According to r²SCAN, the MgSc3Fe2 (101) surface [No. 123] (film thickness 11.9 Å) (remark: doubtful: a missing or small moment may come from starting with too little spin, or none) has a specific surface energy of 1.1 J m-2.
According to PBEsol, the (110) surface of AlY [Pm-3m] (15.1 Å film) has a specific surface energy of 1.2 J m-2.
According to r²SCAN, the NiAu2Zn3 (101) surface [No. 123] (film thickness 8.6 Å) has a specific surface energy of 1.2 J m-2.
At the MEAM (force field) level, the (10-10) surface of Co3Pd [P63/mmc] (8.9 Å film) shows a specific surface energy of 2.1 J m-2.
At the r²SCAN level, the CuWO4 (001) surface [No. 14] (film thickness 5.3 Å) (remark: not the ground state) shows a specific surface energy of 0.4 J m-2.
According to HSE06, the Mg2Cd3S3Se2 (100) surface [No. 44] (film thickness 6.2 Å) has a specific surface energy of 0.5 J m-2.
According to r²SCAN, the TlCO2H (001) surface [No. 52] (film thickness 5.8 Å) has a specific surface energy of 0.3 J m-2.
At the PET-MAD-S 1.6 (machine-learned potential) level, the Mg2YAs2 (0001) surface [No. 164] (film thickness 13.7 Å) shows a specific surface energy of 0.7 J m-2.
At the PET-OMAD-S (machine-learned potential) level, the Ag2TeS2Se (010) surface [No. 36] (film thickness 4.2 Å) shows a specific surface energy of 0.1 J m-2.
According to MS1, the (100) surface of BaMg2AuZn [I4mm] (4.5 Å film) (remark: doubtful: it includes the strain energy of another functional's geometry) has a specific surface energy of 0.7 J m-2.
According to GAM, the Yb2OS2 (010) surface [No. 14] (film thickness 6.7 Å) (remark: doubtful: it includes the strain energy of another functional's geometry) has a specific surface energy of 1.0 J m-2.
At the PBEsol level, the Hg2ZnSTe2 (11-20) surface [No. 156] (film thickness 6.5 Å) shows a specific surface energy of 0.2 J m-2.